DFT results

With HSE, we obtain for O on As's site in zinc-blende AlAs (F-43m) (net spin 0 μB at charge +1 and 1 μB at charge 0) (remark: such values missed their lab check) an emission width at 0 K (electron capture at charge +1) of 0.13 eV and an emission width at 0 K (hole capture at charge 0) of 0.26 eV.

Calculations on the gas-phase oxidative addition Mo(EtCp)2 + CH3OH → MoH(CH3O)(EtCp)2 with PBE0-D3(BJ)//ωB97X-D3(BJ) (remark: the same calculation in ωB97M-V missed its lab check on activation energies) yield an activation enthalpy at 298 K (from separated reactants, singlet path) of 48.0 kJ/mol.

With optB86b-vdW, we obtain for 2L Ga₂Te₃ (α-In₂Se₃ type, fourfold sides inward, AcBbA BcCaB) (atomic planes listed from the bottom, A/B/C for anions and a/b/c for cations) (remark: not checked against measurements; rough, as the gap is nearly or fully closed; a layer's own planes slip at some shifts, so it may keep its form only by symmetry; sensitive to the choice of valence shells) an interlayer spacing between the facing atomic planes of 3.392 Å.

Calculations on the (Zr_Hf–Oᵢ) defect complex in orthorhombic HfO₂ (Pca2₁) (charge -1, spin 1/2, about C1 symmetry, nucleus: Hf with 8 O at 2.02 to 2.88 Å, 2.88 Å from the atom with the most spin) with HSE (remark: this charge is never the stable one; the electron may be partly the host's own; the isotropic part lacks core polarization) yield an isotropic ¹⁷⁷Hf hyperfine coupling a of -7.46 MHz and an axial ¹⁷⁷Hf hyperfine coupling b (A∥ = a + 2b) of -0.32 MHz.